r2SCAN meta-GGA run on Mn3Pt12Si (P4/mmm) finished: D(EF) = 0.70 per eV per atom
r2SCAN meta-GGA run on Ni3Sn4 (R-3m) finished: D(EF) = 0.35 per eV per atom
r2SCAN meta-GGA run on CaRh4Ge6 (I-42m) finished: D(EF) = 0.17 per eV per atom
r2SCAN meta-GGA run on CaAl11 (I41/amd) finished: D(EF) = 0.46 per eV per atom
r2SCAN meta-GGA run on Ca2PtAu3Sn4 (P-4m2) finished: D(EF) = 0.42 per eV per atom
r2SCAN meta-GGA run on Zr2B (C2/m) finished: D(EF) = 0.40 per eV per atom
r2SCAN meta-GGA run on FeGeAsO (Pmc21) finished: D(EF) = 0.041 per eV per atom
r2SCAN meta-GGA run on C14 Laves phase DyRe2 finished: D(EF) = 0.72 per eV per atom